Calculated properties

## the gas-phase dissociation CH2FCH=CH2 → C2H3 + CH2F, parent molecule: 3-fluoropropene
B2GP-PLYP-D3(BJ)//ωB97X-D3(BJ) results
remark: not checked against measurements
ΔE_diss(0 K): 4.27 eV

## gas-phase MoO2I2 + AlH(CH3)2 ligand-exchange product complex before dissociation into MoH(O)2I and Al(CH3)2I, singlet
ωB97X-D3(BJ) results
length of the Mo–I bond that is cleaved in the reaction: 2.72 angstrom
MBO of the Mo–I bond that breaks in the reaction: 0.93
length of the Al–H bond that is cleaved in the reaction: 3.95 angstrom
MBO of the Al–H bond that breaks in the reaction: 0.00
Mo–H distance (bond formed in the reaction): 1.68 angstrom
Mayer bond order (MBO) of the Mo–H bond created during the reaction: 0.90

## free-standing (110) film of 5 cation layers cut from zinc blende (F-43m) ZnO, indexed on a 4.5 × 4.5 × 4.5 Å cell, bare
r²SCAN+rVV10 results
remark: not checked against measurements
surface energy (mean of both faces): 1.34 J m⁻²
E_rel (ref. bulk WZ, P63mc): 506.2 meV per cation
energy of the crystal that it was cut from relative to the bulk wurtzite (P63mc) phase: 17.1 meV per cation
magnitude of the vacuum potential step across the slab: 0.00 eV

## layered hexagonal phase of GaN with a lanthanum cation fraction of 16.7%, constrained to stay flat, clamped to the wurtzite phase's (0001) plane at +3% biaxial strain, one quasi-random Ga40La8N48 cell
r²SCAN results
remark: not checked against measurements
a lattice parameter: 3.421 angstrom
c lattice parameter: 5.148 angstrom

## amorphous InGaZnO4 of low density (5.24 g/cm³), O atom (neighbours Ga at 1.89 Å (which has 4 O), In at 2.12 Å (3 O), In at 2.15 Å (5 O); 3.39 Å from the defect) at an O vacancy (charge 0; the missing O was bonded to 2 In and 2 Zn; nearest metals In at 1.5 Å, Zn at 2.3 Å, In at 2.3 Å, Zn at 3.3 Å and Ga at 3.4 Å)
r²SCAN results
remark: such values missed their lab check; a learned potential made the glass
¹⁷O quadrupole coupling constant (C_Q): 2.65 MHz
electric field gradient asymmetry parameter: 0.36

## β-Si3N4 (0001) with surface densities of 6.0 nm⁻² for NH2 and 6.0 nm⁻² for NH, Al atom (bonded to 3 N, and to N of the surface) of intact adsorbed Al(NMe2)3, coverage 0.67 per nm²
HSE06 ΔSCF on r²SCAN+rVV10 geometries results
remark: its lab check passed, but had no case like this; its calibration, in a metal, may not carry over
Al 2p3/2 core-electron binding energy (CEBE) from the adsorbate-free substrate's vacuum level on a scale anchored to one measured line: 76.56 eV

## gas-phase reaction Hf(CH3O)(MeCp)2(CH3) + Si(NH2)4 → Hf(NHSi(NH2)3)(CH3O)(MeCp)(CH3) + MeCpH, second reactant: a molecular model of an amino group; surface modeled: silicon nitride; MeCpH: 1-methylcyclopentadiene
transition-state theory with Eckart tunneling on ωB97M-V//ωB97X-D3(BJ) results
remark: not checked against measurements; another of the model's groups binds in the highest saddle, which may lie too low
log10 k_HPL at 100 °C (k in cm³/molecule/s): -28.6
log10 k_HPL at 200 °C (k in cm³/molecule/s): -26.2
log10 k_HPL at 300 °C (k in cm³/molecule/s): -24.6
log10 k_HPL at 400 °C (k in cm³/molecule/s): -23.4

## hexagonal lanthanum oxide, Zr_La defect, in its lowest form at each charge
r²SCAN results
remark: not checked against measurements
trace of the relaxation volume tensor for q = -1, E_F at the VBM: -2.9 Å³
charge-state -1 relaxation volume, Fermi level pinned to the conduction band edge: -3.2 Å³
∂E^f/∂ε_biax, (001) plane, tensile ε > 0, q = -1, E_F = VBM: -26 meV/%
lowest slope of formation energy vs. tensile strain among defect orientations, uniaxial stress along [100], charge -1, Fermi level at the valence band maximum: -60 meV/%
upper limit over orientations of the formation energy vs. tensile strain slope, uniaxial stress along [100], charge -1, Fermi energy at the valence band edge: 23 meV/%